Calculated properties

HfVAs in Pnma was studied in r2SCAN meta-GGA, where its formation energy equals -0.9 eV/atom.

RbCu2Sb2 in C2/m was studied in r2SCAN+rVV10, where its formation energy equals -0.2 eV/atom.

Within r2SCAN+rVV10, LiLaBi3 in Pbcm is found to have a formation energy of -0.7 eV/atom.

When SiO2 (α-quartz, P3121) is measured, the formation enthalpy is -3.1475 eV/atom (298 K, fluorine bomb calorimetry). Within r2SCAN meta-GGA, silica in Cm is found to have a formation energy of -3.0 eV/atom.

Within r2SCAN+U, NbV3O8 in Cmmm is found to have a formation energy of -2.6 eV/atom.